First-principles data

crystal; symmetry; case; method; result
Ba24AgN8F23; P1; -; r2SCANh; "theoretical fundamental gap including spin–orbit effects 1.87 eV; calculated density 5.10 g/cm^3; E_hull (compound itself excluded from the hull) 64 meV per atom"
MgAlF5; C2/c; -; r²SCAN; "modulus of elasticity in shear 51 GPa; elastic modulus 119 GPa"
La4Cu2Ga2Si2BrF; R3m; -; r2SCAN+rVV10; formation enthalpy -1.31 eV per atom
Ag3TaTe3Se; R3m; -; an optimally tuned hybrid (PBE-based, with a spin-orbit correction); theoretical Eg^dir − Eg (optimally tuned hybrid) 0.55 eV
V4Si4O13; P-1; -; r2SCAN+U; cell volume per atom 11.2 Å^3/atom
HfWC2(001) surface; I41/amd; -; r²SCAN; surface energy γ 1.36 J m⁻²
Si2TeO7; Pa-3; -; r²SCAN; "modulus of elasticity in shear 54 GPa; elastic modulus 138 GPa"
Ni2Mo3O8; P63mc; -; r2SCAN+rVV10; bulk modulus B0 197 GPa
arsenic dioxide (AsO2); Pnma; -; G0W0@r2SCAN (with r2SCAN's spin-orbit coupling added); "theoretical lowest direct energy gap at the G0W0 level including spin–orbit interaction 6.92 eV; theoretical Eg,dir − Eg (G0W0+SOC) 0.20 eV"
Ba2CBi; C2; -; r2SCAN+rVV10; formation enthalpy -0.76 eV per atom
Fe7Rh6; R-3; -; r²SCAN; cell volume per atom 13.3 Å^3/atom
LiMgCuAl; I-4m2; -; r²SCAN; cell volume per atom 14.6 Å^3/atom
gallium molybdate (Ga2Mo3O12); Pbcn; point defect Va_O^0, at the O-rich extreme; r²SCAN; formation energy 4.80 eV
Tm6Ni12Zn4C; Im-3m; without spin polarization; r²SCAN; formation enthalpy -0.50 eV per atom
Mg2ZnTe3; Imm2; -; HSE; theoretical band gap 2.86 eV
LiTi17Ta3C14O10; P-3m1; -; r²SCAN; "calculated density 5.86 g/cm^3; crystal binding energy relative to isolated atoms 7.07 eV per atom; N(EF) 0.274 per eV per atom"